Ir4V3W [Imm2, orthorhombic] by DFT-PBEsol => E_form -0.43 eV/atom
ordered MoS0.6Se1.4 [Cm, monoclinic] by HSE06+D3(BJ) (remark: doubtful: it includes the strain energy of another functional's geometry) => E_form -0.83 eV/atom
CuGe2Mg2Ni [Ibam, orthorhombic] by DFT-r2SCAN => E_form -0.26 eV/atom
nickel phosphorus triselenide (NiPSe3) [C2/m, monoclinic], two-dimensional structure, 1-layer slab by DFT-r2SCAN (remark: not the ground state; doubtful: it includes the strain energy of another functional's geometry) => E_form -0.26 eV/atom
ordered Hf2NiAs0.75P0.25 [Cm, monoclinic] by MACE-MPA-0 (machine-learned potential) => E_form -0.85 eV/atom
Y2Pt6P [R-3m] by MACE-MPA-0 (machine-learned potential) => E_form -1.02 eV/atom
ordered CdS0.4Te0.6 [Imm2, orthorhombic] by DFT-PBEsol => E_form -0.46 eV/atom
PbN3Br [Pnma] by DFT-PBEsol => E_form -0.07 eV/atom
ordered Nb0.75Ta0.25W1.5Mo0.5 [Immm, orthorhombic] by SCAN+rVV10 => E_form -0.09 eV/atom
CsFH2Na2 [Immm, orthorhombic] by PBEsol+D3 (remark: doubtful: it includes the strain energy of another functional's geometry) => E_form -1.17 eV/atom
Bi2GeRh3 [Cmc2_1, orthorhombic] by DFT-PBEsol => E_form -0.31 eV/atom
At2Cd [R-3m, rhombohedral] by r²SCAN+rVV10 => E_form -0.78 eV/atom
Al5CuNi2 [R3m, rhombohedral] by OFR2 (remark: doubtful: it includes the strain energy of another functional's geometry) => E_form -0.16 eV/atom
Ag2GaInSr [Imm2, orthorhombic] by DFT-HSE06 (remark: doubtful: it includes the strain energy of another functional's geometry) => E_form -0.31 eV/atom
SScSe [P2_1, monoclinic] by MACE-MPA-0 (machine-learned potential) => E_form -1.45 eV/atom
PbRu2Sn3 [Fmm2, orthorhombic] by DFT-r2SCAN => E_form 0.00 eV/atom
Se2TeTi [Pm, monoclinic] by rev-vdW-DF2 => E_form -0.74 eV/atom
CaMgY2 [P4/mmm] by MACE-MPA-0 (machine-learned potential) => E_form 0.01 eV/atom
Hf7Ni9Ti2 [Cm, monoclinic] by OFR2 (remark: doubtful: it includes the strain energy of another functional's geometry) => E_form -0.40 eV/atom
PtSe6Sn2 [P-31m, trigonal] by r²SCAN+rVV10+SOC => E_form -0.46 eV/atom
Mo2Pt2Ta3Ti [I4mm, tetragonal] by OFR2 (remark: doubtful: it includes the strain energy of another functional's geometry) => E_form -0.45 eV/atom
ordered PtTeSe2.5S1.5 [P1, triclinic] by optB88-vdW (remark: doubtful: it includes the strain energy of another functional's geometry) => E_form -0.15 eV/atom
Hf3PtS4Te4 [P2/m, monoclinic] by PET-OMAD-S (machine-learned potential) (remark: doubtful: it includes the strain energy of another functional's geometry) => E_form -0.88 eV/atom
UPtGa [P-62m] by DFT-r2SCAN => E_form -0.85 eV/atom
AgCu8 [R-3, rhombohedral] by r²SCAN+SOC (remark: doubtful: it includes the strain energy of another functional's geometry) => E_form 0.06 eV/atom
F6NbZn [R-3, rhombohedral] by DFT-r2SCAN => E_form -2.93 eV/atom
Ge3Pd4Pt2 [Amm2, orthorhombic] by r²SCAN+SOC => E_form -0.49 eV/atom
CaGa2Ru [Pnma, orthorhombic] by r²SCAN+SOC => E_form -0.49 eV/atom
MgBeSe2 [Cm] by DFT-PBEsol => E_form -0.96 eV/atom
ordered Ga0.5Al0.5P [R-3m, rhombohedral] by DFT-r2SCAN => E_form -0.40 eV/atom
CdZn2HgS3Se [P1] by DFT-r2SCAN (remark: doubtful: it includes the strain energy of another functional's geometry) => E_form -0.68 eV/atom
Ba2H3N3Sr4 [C2/m, monoclinic] by DFT-r2SCAN => E_form -0.70 eV/atom